Task: estimate the r2SCAN+U result for trigonal Sr3Ta2VO9 (space group P-3m1) (remark: has imaginary modes).
Answer: maximum imaginary frequency in the phonon spectrum (given as negative) -124 cm⁻¹, maximum phonon frequency 854 cm⁻¹ and maximum longitudinal phonon frequency at the Gamma point 853 cm⁻¹

Task: estimate the HSE06+SOC result for holes in β-TaON (space group P21/c).
Answer: Seebeck coefficient α for a doping density of 1e+18/cm³ at 900 K 839 uV/K, Seebeck coefficient α for a doping density of 1e+19/cm³ at 900 K 641 uV/K, Seebeck coefficient α for a doping density of 1e+20/cm³ at 900 K 443 uV/K and Seebeck coefficient α for a doping density of 1e+21/cm³ at 900 K 248 uV/K

Q: What does r²SCAN give for tetragonal PtSnO4 (space group I41md) (calculated at 300 K)?
A: The κL ∥ a (within one 100 nm grain) is 10 W/mK, the phonon thermal conductivity in the b direction inside one 100 nm grain is 10 W/mK and the grain-interior phonon thermal conductivity parallel to c at 100 nm grain size is 15 W/mK.

Q: What does r²SCAN give for trigonal AlSnO3 (space group P-31m) (calculated at 300 K)?
A: The median mean free path Λ of thermal energy carriers is 190 nm, the median vg (heat carriers) is 3.7 km s⁻¹ and the median τph (heat carriers) is 44 ps.

Task: estimate the r2SCAN+U result for rhombohedral La2ZnFeO6 (space group R-3) (calculated at 300 K).
Answer: κL along a 1.8 W/mK, κL along b 1.8 W/mK and phonon thermal conductivity parallel to c 1.9 W/mK

Task: estimate the r2SCAN+SOC result for holes in Sr6GaN5 (space group P63/mcm) (remark: The undoped crystal's own electrons and holes change the coefficient by 10 μV/K or more up to 10¹⁹ per cm³ at 600 K and up to 10²⁰ at 900 K, and the second set's often at heavier doping and lower temperature too. Those values, of which some even have their sign reversed, hang on the gap, and on giving electrons and holes the same relaxation time. r2SCAN usually makes a gap too narrow. HSE06 gives these bands a gap of 1.17 eV).
Answer: max. power factor/τ (T = 300 K) 4.8 ×10¹⁰ W/(m K² s), max. power factor/τ (T = 600 K) 8.5 ×10¹⁰ W/(m K² s) and max. power factor/τ (T = 900 K) 10 ×10¹⁰ W/(m K² s)

Q: What does r²SCAN give for tetragonal ordered Cd0.5Zn0.5SiP2 (space group I-4) (calculated at 600 K)?
A: The cubic force at classical thermal amplitudes (% of harmonic) is 22, the percent 4-phonon contribution to τ⁻¹ of heat-carrying phonons is 14 and the percentage contribution of tunneling to thermal conductivity is 2.

Task: estimate the r²SCAN result for La6Al2GeS14 (space group P3) (at 600 K).
Answer: cubic force at classical thermal amplitudes (% of harmonic) 24, percent 4-phonon contribution to τ⁻¹ of heat-carrying phonons 9 and percentage contribution of tunneling to thermal conductivity 30